First-principles data

Compound; Symmetry; Case; Theory; Remark; Result
Ac2SH4; R-3m; -; TM; -; energy of formation -1.13 eV/atom
Nb3CrC3; R3m; +1.5% biaxial strain in the (0001) plane; PET-MAD-S 1.6 (machine-learned potential); -; "energy relative to the unstrained cell 6.480 meV/atom; mean in-plane stress, positive in tension 5.798 GPa"
Sn2SeTe; -; sheet, +1% biaxial strain in its plane; vdW-DF3-opt2; -; electron affinity 3.61 eV
Ti2CuAl2; R3m; +2% uniaxial strain along [0001]; r2SCAN meta-GGA; -; "lattice constant a 2.863 Å; lattice constant c 33.61 Å; density 4.453 g/cm³; mean distance to the nearest neighbour 2.728 Å; shortest distance from Al to its first shell of neighbours 2.603 Å; longest distance from Al to its first shell of neighbours 2.882 Å"
C12H7NO3; P-1; at 2 GPa; HSE06+D3; -; computed smallest direct gap 2.856 eV
MoAg; R-3m; -; GGA-PBEsol; -; "density of states within about 0.2 eV of the Fermi level 0.738 states/eV per atom; mean Fermi velocity 5.979 10⁵ m/s; energy relative to the Pmma structure 12.89 meV/atom"
YSc5SiSe3S2; Cm; -; WC; -; computed band gap 0.00 eV
ScIn3S6; R32; R32 order with 50% unlike pairs; TM; doubtful; hole mass (harmonic mean over directions) 0.904 m_e